HSE06 gives an As dangling bond (backed by two Ga) with S in place of the As near the interface of Al2O3 on As-terminated GaAs(001) (interface 1 (Al$_2$O$_3$ on the upper As-terminated GaAs(001) face), 0.7 Å into the GaAs) (remark: one site in one model; not checked against measurements) a passivation reaction energy (negative if exothermic) exchanging atoms with orthorhombic S8 and grey As (Fermi level at mid-gap of GaAs) of -0.99 eV.